formula; space group; system; functional; remark; result
Pb2MnI6; P-31m; -; HLE17; -; computed band-gap energy 2.54 eV
In2AlGaSbAs3; Cm; -; r2SCAN; -; E_form -0.38 eV atom⁻¹
BaPbSe2; P4/mmm; -; PBEsol; without LO-TO splitting; ω_max(Γ) 155 cm^-1
BeAg2TiS4; I-42m; -3% uniaxial strain along [100], other dimensions held; HSE06; -; lowest q = 0 optical phonon frequency ν_opt (minus sign if imaginary) 49.80 cm^-1